DFT results

RaSrNI(01-18) slab [R-3m] by r2SCAN+rVV10 => IP 3.15 eV
Al2TeS2(010) slab [Cc] by r2SCAN => IP 5.81 eV
Ba3GaO5(101) slab [I4/mcm] by r2SCAN => IP 4.83 eV
Li4SnSe4(100) slab [Pnma] by r2SCAN+rVV10 => IP 5.42 eV
dibarium titanate(001) slab [I4/mmm] by r2SCAN => IP 3.37 eV
SrLaFeO4(110) slab [I4mm] by r2SCAN+U => IP 5.13 eV
Cs2LiScCl6(01-12) slab [R-3m] by r2SCAN => IP 6.60 eV
KNaSO4(11-20) slab [P3m1] by r2SCAN => IP 6.36 eV
HgCd2SeS2(110) slab [Cmc21] by r2SCAN+rVV10 => IP 6.07 eV
In2AlAsSe3 [Cm], (010) surface by r2SCAN+rVV10 => IP 5.65 eV
chalcopyrite cadmium germanium diarsenide(110) slab [I-42d] by r2SCAN => IP 5.24 eV
Ti2SnO6(110) slab [P42/mnm] by r2SCAN+U+rVV10 => IP 7.86 eV